Calculated properties

Formula, Space group, Method, σ_abs/V for a small spherical nanoparticle in water at λ = 400–700 nm [μm²/μm³], σ_abs/V for a small spherical nanoparticle in water at λ = 700–1350 nm [μm²/μm³]
Cu2AuSi, Pmmm, r2SCAN, 17, 2.7